* O vacancy near the interface of monoclinic HfO2 with its (001) face on amorphous SiO2, d = 1.9 Å from interface 2 into a-SiO2, local coordination 2 × Si: HSE06 (remark: one site in one model; shallow levels aren't counted; a nearby site is lower; a lower state of another sort isn't counted) most stable charge state for EF at the valence band maximum of monoclinic HfO2 2 e, lowest-energy charge state with EF at the CBM of monoclinic HfO2 0.00 e